1. Cu(111) (clean surface), full inhibitor layer of butanethiol (bound by BuSH → C4H9S* + ½ H2), A = 1.48 nm², θ = 6.1 molecules nm⁻²: r2SCAN+rVV10 work function 2.96 eV
2. reaction H$_{2}$O* + I* → HI* + OH* on the Al/Ir-terminated IrAl(110) surface: harmonic transition-state theory on rev-vdW-DF2 (remark: this method missed its lab check on barriers; the saddle is mainly another motion than the bond's breaking) log10 of the forward rate constant in s⁻¹ (200 °C, per site at unit coverages) -0.1, log10 of the forward rate constant in s⁻¹ (300 °C, per site at unit coverages) 2.0, log10 of the forward rate constant in s⁻¹ (400 °C, per site at unit coverages) 3.6, log10 of the backward rate constant in s⁻¹ (300 °C, per site at unit coverages) 11.8
3. cubic diamond (carbon), Cr$_\text{i}$: HSE06 (remark: a lower state may be missing; less sure for a partly filled d or f shell; the host's gap may be too narrow; this method missed its lab check) transition level above valence band (+2/+1) 0.32 eV, transition level below conduction band (+2/+1) 4.98 eV, transition level above valence band (+1/0) 1.30 eV, transition level below conduction band (+1/0) 4.00 eV, transition level above valence band (0/-1) 3.76 eV, transition level below conduction band (0/-1) 1.54 eV
4. gaseous RuH2F, name: fluorodihydridoruthenium: ωB97X-D3(BJ) (remark: a species has a lower, rearranged form) zero-point energy 0.431 eV
5. amorphous form of InGaZnO$_{4}$, O atom (bonded to 2 In and 2 Zn; 3.32 Å from the defect) at interstitial H (charge +1; as a hydroxyl; nearest metals Ga at 2.4 Å, Ga at 2.5 Å, Zn at 2.7 Å, Ga at 3.0 Å and Ga at 3.1 Å): r2SCAN (remark: such values missed their lab check; a learned potential made the glass) quadrupole coupling C_Q of ¹⁷O 2.47 MHz, field-gradient asymmetry η 0.70
6. dissociation of adsorbed CH$_{3}$NHCH into adsorbed CH$_{3}$NHC and H on Rh(111): harmonic transition-state theory on r2SCAN+rVV10//rev-vdW-DF2 (remark: the same calculation in rev-vdW-DF2 missed its lab check on barriers; the slab's lower magnetic state isn't used) log10 of the forward rate constant in s⁻¹ (200 °C) 10.2, log10 of the forward rate constant in s⁻¹ (300 °C) 10.9, log10 of the forward rate constant in s⁻¹ (400 °C) 11.4, log10 of the backward rate constant in s⁻¹ (300 °C, per site at unit coverages) 3.9
7. amorphous In-Ga oxide (In:Ga = 1:5), O atom (bonded to 3 Ga; 2.90 Å from the defect) at interstitial H (charge -1; as H on metal; nearest metals Ga at 1.6 Å, Ga at 2.6 Å, Ga at 3.1 Å, Ga at 3.2 Å and Ga at 3.3 Å): r2SCAN (remark: not checked against measurements; a learned potential made the glass; usually not the lowest form at this charge; without the cell's charged background, about 0.2 eV higher per unit of positive charge; with the core hole its sign may differ) initial-state O 1s binding-energy shift (relative to its element's mean in the defect-free film) -0.24 eV, initial-state O 1s binding-energy shift (relative to the same atom without the defect) -0.08 eV
8. amorphous In-Ga mixed oxide with a molar In-to-Ga ratio of 1:2, Ga atom (neighbours O at 1.85, 1.89, 2.04 and 2.08 Å; H at 1.63 Å; nearest metal Ga at 3.00 Å; 1.63 Å from the defect) at an O vacancy holding one H (charge -1; as H on metal; the missing O was bonded to 2 In and 2 Ga; nearest metals Ga at 1.9 Å, Ga at 2.4 Å, In at 2.5 Å, In at 2.6 Å and In at 2.7 Å): HSE06 on r2SCAN geometries (remark: such values missed their lab check; a learned potential made the glass; metals trap two of the electrons, and in HSE06 such forms are almost never as stable as charge +1) quadrupole coupling C_Q of ⁷¹Ga -21.0 MHz, field-gradient asymmetry η 0.45
9. Ga$_{3}$Pd$_{5}$ (space group Pbam, No. 55), at the r2SCAN equilibrium geometry, lattice constants ordered c < a < b: r2SCAN + Boltzmann transport with a constant relaxation time (remark: this method missed its lab check on Hall coefficients for a constant mean free path; a component's sign depends on the scattering that is assumed) ordinary weak-field Hall coefficient at 295 K (negative if electron-like) (field along a) 0.447 ×10⁻¹⁰ m³/C, ordinary weak-field Hall coefficient at 295 K (negative if electron-like) (field along b) 0.824 ×10⁻¹⁰ m³/C, ordinary weak-field Hall coefficient at 295 K (negative if electron-like) (field along c) -1.56 ×10⁻¹⁰ m³/C, ordinary weak-field Hall coefficient at 295 K (negative if electron-like) (averaged over directions) -0.095 ×10⁻¹⁰ m³/C
10. aqueous complexation reaction [Ir(NH$_{3}$)$_{3}$(H$_{2}$O)$_{3}$]3+ + NH$_{3}$ = [Ir(NH$_{3}$)$_{4}$(H$_{2}$O)$_{2}$]3+ + H$_{2}$O: ωB97M-V/C-PCM//B3LYP-D4 with no outer waters (remark: the same calculation in ωB97M-V/SMD missed its lab check) log10 of the binding constant at 25 °C 12.4
11. AlEt3 adsorbed on a free monolayer of MoS2, molecular adsorbate, areal density 0.72 nm⁻²: ωB97M-V//r2SCAN+rVV10 (remark: not checked against measurements; counts from the monomer, though the vapour can be largely dimers) adsorption energy (negative if bound) -0.90 eV
12. the gas-phase dissociative ionization e⁻ + hfac → CF3C(O)CHCO⁺ + CF3 + 2 e⁻, parent molecule: the neutral radical of the hexafluoroacetylacetonato ligand: ωB97M-V//ωB97X-D3(BJ) (remark: not checked against measurements) thermochemical threshold energy at 0 K 11.22 eV
13. PtAl$_{2}$ (platinum dialuminide) (space group Fm$\bar{3}$m, No. 225), F$_\text{i}$, lowest-energy site, F coordinated by 2 Al and 1 Pt: r2SCAN (remark: rough, from a coarse k-mesh) relaxation volume 13.4 Å³
14. Cu_5/RuAl(110) (clean surface), putative global minimum, unreacted with the surface: r2SCAN+rVV10 (remark: this method missed its lab check; the program warned about an electronic state; the slab's magnetism may be an artefact) binding energy per atom against isolated adatoms (positive if bound) 0.37 eV, energy to detach one atom as an isolated adatom 0.56 eV, energy per atom relative to the bulk metal 0.29 eV, binding energy per atom against free atoms (positive if bound) 3.84 eV, energy to split into adsorbed clusters of 3 and 2 atoms 0.83 eV
15. amorphous indium gallium zinc oxide with an atomic ratio of In:Ga:Zn = 1:3:6, O atom (bonded to 1 In and 3 Zn; 3.31 Å from the defect) at an O vacancy holding one H (charge -1; as H on metal; the missing O was bonded to 2 In, 1 Ga and 1 Zn; nearest metals In at 2.0 Å, Zn at 2.0 Å, Ga at 2.5 Å, In at 2.6 Å and Zn at 3.1 Å): HSE06 on r2SCAN geometries (remark: such values missed their lab check; a learned potential made the glass; the structure isn't a minimum in HSE06; metals trap two of the electrons, and in HSE06 such forms are almost never as stable as charge +1; includes a lasting rearrangement of the glass) quadrupole coupling C_Q of ¹⁷O -2.44 MHz
16. SiO$_{2}$ (silica) (space group P3$_{1}$21, No. 152), α-quartz polymorph, unconfined uniaxial compression parallel to [10$\bar{1}$0]: r2SCAN true compressive stress (at 23% compressive strain) 26.4 GPa, true compressive stress (at 24% compressive strain) 25.0 GPa